DFT results

KTlSe (space group P4/nmm) was studied in a calculation of effective masses (r2SCAN on HSE06's structure, without spin-orbit coupling), where its average effective mass of holes equals 0.83 m₀, its DOS effective mass of electrons mde equals 1.04 m₀, its smallest principal value of the conduction-band effective mass tensor equals 0.41 m₀, its m*e along the heaviest axis equals 0.42 m₀, its splitting between the lowest and next conduction bands at the conduction band minimum equals 0.17 eV and its hole density-of-states effective mass equals 2.06 m₀.